* rhombohedral CaB2SnO6 [R-3, rhombohedral], neutral interstitial H atom (H_i), 40-atom cell: DFT-PBEsol total magnetization of the cell 1 μB
* orthorhombic Na2FeSe2 [Ibam, orthorhombic], Cu atom occupying a Fe lattice site (CuFe), 1 in 6: r2SCAN+rVV10 (remark: not the ground state) total magnetization of the cell 21 μB, largest on-site spin moment 3.490 μB
* tetragonal BaCrS2 [P4/nmm, tetragonal], Y atom occupying a Ba lattice site (YBa), 1 in 8: mBEEF (remark: doubtful) total magnetization of the cell 0.178 μB, largest on-site spin moment 3.765 μB
* rhombohedral CaIn2PbBr6 [R3, rhombohedral], neutral vacant In site (VIn) (site 2 of 2), 30-atom cell: PBEsol+SOC total magnetization of the cell 0.999 μB, largest on-site spin moment 0.332 μB, maximum absolute m_orb over all atomic sites 0.004 μB
* tetragonal AgInS2, Ta atom occupying an Ag lattice site (TaAg), 1 in 10: HLE16 (remark: doubtful: the moment doesn't fit the electron count, so bands are partly filled on this k-mesh) total magnetization of the cell 3.065 μB, largest on-site spin moment 1.868 μB
* Na2ScAgCl6 [R3], neutral Na vacancy (site 2 of 2), 30-atom cell: DFT-r2SCAN total magnetization of the cell 1 μB, largest on-site spin moment 0.253 μB
* rhombohedral MgY2HfO6 [R3, rhombohedral], neutral Y-on-Hf antisite defect (YHf), 40-atom cell: r2SCAN-L total magnetization of the cell 1 μB, largest on-site spin moment 0.113 μB
* tetragonal BaAgSF [P4/nmm, tetragonal], As atom occupying a S lattice site (AsS), 1 in 8: DFT-r2SCAN (remark: doubtful) total magnetization of the cell 0.333 μB, largest on-site spin moment 0.099 μB
* TiO₂-II, substitutional K impurity at the Ti site, substitution level 1/8: DFT-r2SCAN (remark: doubtful: the cell isn't fully relaxed) total magnetization of the cell 3 μB, largest on-site spin moment 0.810 μB
* monoclinic BaAs2O6 [C2/c, monoclinic], Ge atom occupying an As lattice site (GeAs) (6-fold site), 1 in 8: DFT-PBEsol (remark: doubtful) total magnetization of the cell 0.327 μB, largest on-site spin moment 0.028 μB
* scheelite-type BaMoO4 [I41/a], In substituting for Mo, 1 in 4: DFT-PBEsol total magnetization of the cell 3 μB, largest on-site spin moment 0.572 μB
* sinoite (Si2N2O), Cd atom occupying a Si lattice site (CdSi), 1 in 16: r2SCAN+rVV10 total magnetization of the cell 2 μB, largest on-site spin moment 0.503 μB
* monoclinic ScNbO4 [C2/m, monoclinic], Cd atom occupying a Sc lattice site (CdSc), 1 in 6: r2SCAN+rVV10 total magnetization of the cell 1 μB, largest on-site spin moment 0.562 μB
* β-Al2TiO5 [Cmcm, orthorhombic], Cr atom occupying an Al lattice site (CrAl), 25% Cr: DFT-PBEsol total magnetization of the cell 3 μB, largest on-site spin moment 2.345 μB
* cubic Mg6SiO8 [Fm-3m, cubic], neutral vacant Mg site (VMg), 60-atom cell: r2SCAN+rVV10 total magnetization of the cell 2 μB, largest on-site spin moment 0.227 μB
* tetragonal MgHgZn2Te4 [I-4, tetragonal], Ga atom occupying a Hg lattice site (GaHg), 1 in 4: r2SCAN+D3(BJ) (remark: doubtful) total magnetization of the cell 0.500 μB, largest on-site spin moment 0.135 μB